Simulation summary

* InGaZnO₄ in the amorphous state, Zn atom (bonded to 5 O; 3.02 Å from the defect) at an O vacancy (charge 0; the missing O was bonded to 3 In and 1 Zn; nearest metals Zn at 1.6 Å, In at 2.0 Å, In at 2.3 Å, In at 2.5 Å and Zn at 3.0 Å): DFT (r2SCAN) (remark: such values missed their lab check; a learned potential made the glass) C_Q(⁶⁷Zn) 19.3 MHz, quadrupole asymmetry parameter η 0.53